First-principles data

ωB97M-V//ωB97X-D3(BJ) predicts that the product complex of the gas-phase abstraction Ir(Me-amd)(CO)2 + NH2 → Ir(CH3NC(CH3)NCH2)(CO)2 + NH3 (doublet; Me-amd: N,N'-dimethylacetamidinate) (remark: not checked against measurements) has a ΔH_298 with respect to the isolated reactants of -107.2 kJ mol⁻¹.
ωB97M-V//ωB97X-D3(BJ) predicts that the pre-reaction adduct of WOCl₄ and CH₃CH(CH₃)OH on the gas-phase protolysis path yielding WO(CH₃CH(CH₃)O)Cl₃ + HCl (singlet spin state) (remark: not checked against measurements) has a ΔH_298 with respect to the isolated reactants of -83.4 kJ mol⁻¹.
ωB97M-V//ωB97X-D3(BJ) predicts that the SiF₄···(CH₃)₃CNH₂ precursor complex on the gas-phase protolysis pathway to SiF₃NHC(CH₃)₃ + HF (singlet spin state) (remark: not checked against measurements) has a ΔH_298 with respect to the isolated reactants of -42.7 kJ mol⁻¹.
PW6B95-D3(BJ)//ωB97X-D3(BJ) predicts that the post-reaction complex for the gas-phase ligand metathesis WO(CH₃)₃F + Al(CH₃)₃ → WO(CH₃)₄ + Al(CH₃)₂F (singlet spin state) (remark: not checked against measurements) has a ΔH_298 with respect to the isolated reactants of -130.0 kJ mol⁻¹.
PW6B95-D3(BJ)//ωB97X-D3(BJ) predicts that the initial complex formed by MoCl₄ and Si₂Cl₆ en route to Mo(SiCl₃)Cl₃ and SiCl₄ via gas-phase silylation (triplet electronic state) (remark: not checked against measurements) has a ΔH_298 with respect to the isolated reactants of -13.4 kJ mol⁻¹.
ωB97M-V//ωB97X-D3(BJ) predicts that the product complex of the gas-phase reaction Hf(MeCp)2(CH3)2 + SiH(NH2)3 → HfH(MeCp)2(CH3) + Si(CH3)(NH2)3 (singlet; second reactant: a molecular model of a hydride on nitride; surface modeled: silicon nitride) (remark: not checked against measurements) has a ΔH_298 with respect to the isolated reactants of -55.4 kJ mol⁻¹.
PBE0-D3(BJ)//ωB97X-D3(BJ) gives the reactant complex of the gas-phase ligand exchange SnCl2 + In(CH3)3 → Sn(CH3)Cl + In(CH3)2Cl (singlet) (remark: not checked against measurements) a ΔH_298 with respect to the isolated reactants of -21.0 kJ mol⁻¹.
PW6B95-D3(BJ)//ωB97X-D3(BJ) predicts that the product complex of the gas-phase ligand exchange WOF4 + SiH2I2 → WOF3I + SiH2FI (singlet) (remark: not checked against measurements) has a ΔH_298 with respect to the isolated reactants of -51.1 kJ mol⁻¹.